HSE06 ΔSCF on r2SCAN+rVV10 geometries run on hydroxyl-covered monoclinic HfO2(-111) with OH densities of 2.3 nm⁻² (terminal) and 2.3 nm⁻² (bridging), surface O atom (bonded to Hf, and to Hf of the adsorbate; 0.3 Å above the adsorbate-free surface's top heavy atom) beside the adsorbed product of the step O-H* + O-Hf(NEt2)3* → (O)2Hf(NEt2)2* + HNEt2 (earlier: Hf(NEt2)4 binds at O-H and loses NEt2 as HNEt2), adsorbed at an areal density of 0.76/nm² (remark: its lab check passed, but had no case like this; the product may have lower forms) finished: binding energy Eb of the oxygen 1s level with respect to the vacuum level of the surface without adsorbates (calibrated to one measured line) = 534.00 eV, O 1s core-level shift with respect to the substrate line = -1.20 eV
PBEsol ΔSCF on r2SCAN+rVV10 geometries run on α-cristobalite SiO2(101) with 4.9 Q³ silanols/nm², surface O atom (bonded to Si, and to V of the adsorbate; 0.1 Å above the adsorbate-free surface's top heavy atom) beside the adsorbed product of the step O-H* + VOCl3 → O-VOCl2* + HCl, adsorbed at an areal density of 0.61/nm² (remark: its lab check passed, but had no case like this; the product may have lower forms) finished: binding energy Eb of the oxygen 1s level with respect to the vacuum level of the surface without adsorbates (calibrated to one measured line) = 537.95 eV, O 1s core-level shift with respect to the substrate line = 0.01 eV
PBEsol ΔSCF on r2SCAN+rVV10 geometries run on non-crystalline Al2O3 carrying 7.2 OH per nm² of surface, surface O atom (bonded to H and 2 Al; donating an H bond to O; 3.0 Å below the adsorbate-free surface's top heavy atom) beside reacted F2 (split into 2 × F (on Al)), adsorbed at an areal density of 0.90/nm² (remark: its lab check passed, but had no case like this; one small patch, and a learned potential made the glass; the surface is metastable, as it has a lower form; other products may be lower) finished: binding energy Eb of the oxygen 1s level with respect to the vacuum level of the surface without adsorbates (calibrated to one measured line) = 537.05 eV, O 1s core-level shift with respect to the substrate line = 1.01 eV
r2SCAN ΔSCF on r2SCAN+rVV10 geometries run on clean p(2×2)-reconstructed Si0.5Ge0.5(100) surface with asymmetric dimers, O atom (bonded to C, and to Si of the surface) of intact adsorbed hexafluoroacetylacetone (enol), adsorbed at an areal density of 0.82/nm² (remark: its lab check passed, but had no case like this; one random arrangement of the alloy) finished: binding energy Eb of the oxygen 1s level with respect to the vacuum level of the surface without adsorbates (calibrated to one measured line) = 537.35 eV
LAK ΔSCF on r2SCAN geometries run on Pt(111)/a-HfO2/Pt(111), O atom (bonded to 3 Hf at 2.08 to 2.53 Å and 1 Pt at 2.12 Å; 2.2 Å into the amorphous HfO2 from the electrode's outer plane) in a stack (remark: atoms' shifts narrowly missed their lab check; one small model of the interface; the stack has a lower, rebuilt form; the oxide's binding energies are probably too high) finished: O 1s core-level binding energy referenced to EF and calibrated against one experimental peak = 529.31 eV
HSE06 ΔSCF on r2SCAN+rVV10 geometries run on OH-terminated MgO(111) with a bridging OH density of 13.1 nm⁻², O atom (in ClMoO2; bonded to Mo; accepting an H bond from O; one of 2 alike) of the adsorbed product of the step O-H* + MoO2Cl2 → O-MoO2Cl* + HCl, adsorbed at an areal density of 1.09/nm² (remark: its lab check passed, but had no case like this; the product may have lower forms; less sure, as electrons probably drifted into a level that the hole pulls down) finished: binding energy Eb of the oxygen 1s level with respect to the vacuum level of the surface without adsorbates (calibrated to one measured line) = 533.31 eV, O 1s core-level shift with respect to the substrate line = 1.22 eV